Computed values

With r2SCAN ΔSCF on r2SCAN+rVV10 geometries, we obtain for a surface Zn atom (bonded to 3 O, and to N of the adsorbate; 0.2 Å above the adsorbate-free surface's top heavy atom) beside the adsorbed product of the step Hf(NMe2)3* → Hf(NMe2)2* + NMe2* (earlier: Hf(NMe2)4 dissociates at its bond to NMe2) on bare wurtzite ZnO(10-10) (coverage 0.75 per nm²) (remark: its lab check passed, but had no case like this; its calibration, in a metal, may not carry over; the product may have lower forms) a Zn 2p3/2 core-electron binding energy (CEBE) from the adsorbate-free substrate's vacuum level on a scale anchored to one measured line of 1026.94 eV.

With r2SCAN ΔSCF on r2SCAN+rVV10 geometries, we obtain for a surface Zn atom (bonded to 4 O; 2.6 Å below the adsorbate-free surface's top heavy atom) beside the adsorbed product of the step O-ZrCl3* + H2O → O-ZrCl2(OH)* + HCl (earlier: ZrCl4 binds at O-H and loses Cl as HCl) on a-InGaZnO4 (6.9 OH/nm²) (coverage = 0.86/nm2) (remark: its lab check passed, but had no case like this; one small patch, and a learned potential made the glass; the surface is metastable, as it has a lower form; its calibration, in a metal, may not carry over; the product may have lower forms) a Zn 2p3/2 core-electron binding energy (CEBE) from the adsorbate-free substrate's vacuum level on a scale anchored to one measured line of 1025.87 eV.